Hf5Al in Cmmm
functional: HSE06
theoretical electronic band gap: 0.00 eV

Cs3RbAu2AsP in Pm, on the lattice of Cs3KAu2AsP
functional: HSE06
theoretical electronic band gap: 1.34 eV

Al2NP in P3m1, pressure: 1.5 GPa
functional: HSE06
theoretical electronic band gap: 0.26 eV

B2NP in Pmn2_1, pressure: 6 GPa
functional: HSE06
theoretical electronic band gap: 1.17 eV

PdCd2Ga in Fmmm, lattice fixed to that of PdAu2Ga
functional: HISS
theoretical electronic band gap: 0.00 eV

Cs2FeCdC6N6 in Fm-3m, pressure: 2 GPa
functional: LAK
theoretical electronic band gap: 4.49 eV

ordered PbSnSeS0.5Te0.5 in Cm, +3% biaxial strain in (001), no Poisson relaxation
functional: revTPSS
theoretical electronic band gap: 0.50 eV

FrLiHgTe2 in I-4m2
functional: PBEsol
theoretical electronic band gap: 0.66 eV